DFT results

potassium cobalt fluoride K₂Co₃F₈ (C2/m) by HSE06 -> magnitude of the largest Co magnetic moment within atomic spheres 2.65 μB
ZnV₃O₁₃P₃ (P2₁) by HSE06 -> magnitude of the largest V magnetic moment within atomic spheres 1.57 μB
CoRuP (F-43m) by HSE06 -> magnitude of the largest Co magnetic moment within atomic spheres 1.36 μB
magnesium manganese iodide MgMn₂I₆ (C2/m) by HSE06 -> magnitude of the largest Mn magnetic moment within atomic spheres 4.63 μB